DFT results

β-Si3N4(0001) with 6.0 NH2 and 6.0 NH per nm², band of the antisymmetric N-H stretch of weakly hydrogen-bonded NH2 bonded to Si (3 modes per cell) at the reacting site before the step N-H* + RuCp2 → N-Ru(C5H5)* + CpH, 1.5 nm² cell / rev-vdW-DF2 (remark: such values missed their lab check in r2SCAN+rVV10) / mean harmonic wavenumber weighted by IR intensity 3491 cm⁻¹
H-terminated Si(110) (apart from the reaction site), band of the Si-H stretch of SiH bonded to three Si (2 modes per cell) beside the reacting site before the step Ge2H6(g) → GeH3* + GeH3* (at two bonded surface atoms (bare Ge and bare Ge)), supercell cross-section 1.3 nm² / DFT (PBEsol) / mean harmonic wavenumber weighted by IR intensity 2078 cm⁻¹
α-cristobalite SiO2(101) with 4.9 single silanols per nm², band of the O-H stretch of OH bonded to Si (one mode per cell) at the reacting site after the step O-SiMe3* + AlCl3 → O-AlCl2* + SiMe3Cl (earlier: SiMe3(NMe2) binds at O-H and loses NMe2 as HNMe2), 1.6 nm² cell / rev-vdW-DF2 (remark: such values missed their lab check in r2SCAN+rVV10; the product may have lower forms) / harmonic vibrational wavenumber ν̃ 3657 cm⁻¹
uncovered (111) face of iridium, band of the antisymmetric deformation of CH3 bonded to N (mixed with the umbrella of CH3 bonded to N; the higher in wavenumber of 2 such; 16 modes per cell) at the reacting site after the step Ti(NMe2)4 → Ti(NMe2)3* + NMe2*, supercell cross-section 1.0 nm² / rev-vdW-DF2 (remark: such values missed their lab check in r2SCAN+rVV10; the product may have lower forms) / mean harmonic wavenumber weighted by IR intensity 1429 cm⁻¹
w-AlN, gallium–boron defect pair (Ga_Al–B_Al), charge +1, C1 symmetry, local vibrational mode: the highest of 2 / RPBE at r2SCAN's lattice / ω_harm 969 cm⁻¹
tetragonal HfSiO4 (space group I4_1/amd, No. 141), vacancy–nitrogen defect pair (v_O–N_O), charge +3, C1 symmetry, local vibrational mode: the 2nd highest of 2, in a phonon gap / PBEsol at r2SCAN's lattice (remark: its lab check passed, but had no case like this) / ω_harm 745 cm⁻¹
zinc-blende GaAs (space group F-43m, No. 216), copper–boron defect pair (Cu_Ga–B_Ga), charge -1, Cs symmetry, local vibrational mode: the 2nd highest of 3 / PBEsol at r2SCAN's lattice / harmonic vibrational frequency (64-site supercell, single k-point) 490 cm⁻¹
uncovered (110) face of molybdenum, band of the in-plane vibration of H bonded to three Mo (the lower in wavenumber of 2 such; one mode per cell) at the reacting site after the step SiHMe3 → SiMe3* + H*, supercell cross-section 1.1 nm² / DFT (PBEsol) (remark: such values missed their lab check in r2SCAN+rVV10; the product may have lower forms) / harmonic vibrational wavenumber ν̃ 799 cm⁻¹
α-GaN, lithium–boron defect pair (Li_i–B_Ga), charge +1, Cs symmetry, local vibrational mode: the 4th highest of 9, mostly of atoms other than the defect's Li and B, in a phonon gap / r2SCAN meta-GGA (remark: its lab check passed, but had no case like this) / ω_harm 489 cm⁻¹ / mode wavenumber in the harmonic approximation (defect B as B-10 rather than B-11) 490 cm⁻¹
orthorhombic HfO2 (space group Pca2_1, No. 29), oxygen–oxygen defect pair (O_i–O_i), charge +2, at a 3-fold site of O, C1 symmetry, local vibrational mode: the 2nd highest of 3, mainly a stretch of O-O / PBEsol at r2SCAN's lattice (remark: its lab check passed, but had no case like this) / ω_harm 887 cm⁻¹
uncovered (0001) face of ruthenium, band of the rock of CH3 bonded to three Ru (the higher in wavenumber of 2 such; one mode per cell) at the reacting site before the step Me* + H* → CH4 (earlier: CH4 dissociates at a bond to H), supercell cross-section 1.0 nm² / rev-vdW-DF2 (remark: such values missed their lab check in r2SCAN+rVV10) / harmonic vibrational wavenumber ν̃ 517 cm⁻¹
cubic BAs (space group F-43m, No. 216), hydrogen–carbon defect pair (H_i–C_As), charge 0, C3v symmetry, local vibrational mode: the highest of 9, mainly a stretch of C-H / RPBE at r2SCAN's lattice (remark: rough, as the stretch pulls hard on its neighbours) / harmonic vibrational frequency (64-site supercell, single k-point) 1881 cm⁻¹